Simulation summary

bare monoclinic HfO2(001), surface O atom (bonded to Hf, and to Ge of the adsorbate; 0.6 Å above the adsorbate-free surface's top heavy atom) beside reacted GeH4 (split into GeH3 (on O) and H (on Hf)), coverage 0.95 per nm² | r²SCAN+rVV10 (remark: the surface is metastable, as it has a lower form; other products may be lower) | internuclear distance of the oxygen-hafnium bond 1.93 Å | O–Ge bond length to the adsorbate 1.76 Å